Simulation summary

crystal; symmetry; case; theory; result
RuAl3; P6_3/mmc; +2% biaxial strain in the (11-20) plane, other dimensions held; DFT-PBEsol; "electronic density of states near the Fermi level (within about 0.2 eV) 0.264 states/eV per atom; strain-induced change in total energy 11.95 meV atom⁻¹; half-trace of the in-plane stress tensor (compression negative) 6.106 GPa"
Ni4Cd3Al; I4/mmm; on the lattice of Pd4Cd3Al; DFT-r2SCAN; "electronic density of states near the Fermi level (within about 0.2 eV) 0.580 states/eV per atom; modulus of rigidity (Hill average) 19.84 GPa; VRH-averaged elastic modulus E 53.16 GPa; elastic stiffness coefficient c11 88.99 GPa; elastic stiffness coefficient c12 25.36 GPa; elastic stiffness coefficient c13 51.35 GPa"
W; Fm-3m; -; rSCAN; "electronic density of states near the Fermi level (within about 0.2 eV) 1.251 states/eV per atom; mean Fermi speed 4.992 10⁵ m/s"
MgIn2Ga; I-4m2; -; SCAN; "electronic density of states near the Fermi level (within about 0.2 eV) 0.349 states/eV per atom; mean Fermi speed 13.10 10⁵ m/s"